HSE06-D3(BJ)//r2SCAN+rVV10 gives the etch step F2(g) → F (on a further Si) + F (on the site's own Si), with the surface's Si-Si (the named bond) parted (the first reaction of F2 near the Si-Si back bond of (*O)(*Si)(*SiH)SiH; O inserted in one of its back bonds) on H-terminated Si(100)-(2×1) (one H per dimer atom) (cell area 1.18 nm²) (remark: its k-points omit Γ, so the gap may be too wide) a calculated electronic band gap of the thin slab prior to the step, with surface states included of 2.29 eV, a highest occupied orbital energy of the initial slab on the absolute vacuum scale of -5.59 eV, a vacuum-aligned LUMO level of the starting slab of -3.31 eV and a calculated band gap of the thin slab with adsorbed products, including surface states of 1.03 eV.
HSE06-D3(BJ)//r2SCAN+rVV10 gives the reaction O-SiH(NMe2)2* + NH2 → O-Si(NMe2)2* + NH3 (hydrogen abstraction by a radical; following O-H* + SiH(NMe2)3 → O-SiH(NMe2)2* + HNMe2; the grafted Si is bonded to one O of the surface) on α-cristobalite SiO2(101) with a single-silanol density of 4.9 nm⁻² (cell area 1.63 nm²) a calculated thin-slab band gap with surface states for the starting surface of 5.27 eV, a top of the slab's occupied states referenced to vacuum before the step of -6.13 eV, an E_LUMO − E_vac of the slab before reaction of -0.86 eV, a calculated energy gap of the thin slab including surface states at the reaction's saddle point of 2.79 eV, a calculated energy gap of the reacted thin slab including surface states once any gaseous product has left of 2.80 eV and a top of the slab's occupied states referenced to vacuum after the step once any gaseous product has left of -4.89 eV.